MnGeBr4 (space group C2/m) | r²SCAN+rVV10 | magnetic moment 0.83 μB/atom
Mn3Sn2 (space group Pnma), +5.4% shear strain between [100] and [010] | BLYP | magnetic moment 1.32 μB/atom
γ-MnS (space group P63mc), at 6 GPa | mBEEF (remark: not the ground state) | magnetic moment 0.37 μB/atom
TaMnNi2 (space group I4/mmm) | BEEF-vdW | magnetic moment 0.62 μB/atom